{"compound": "RhNaSe2", "space_group": "#166", "method": "DFT (PBEsol)", "lowest optical phonon at the zone centre (negative if imaginary) [cm⁻¹]": 113.0}
{"compound": "SnAu3", "space_group": "#225", "method": "DFT (r2SCAN)", "lowest optical phonon at the zone centre (negative if imaginary) [cm⁻¹]": 74.20}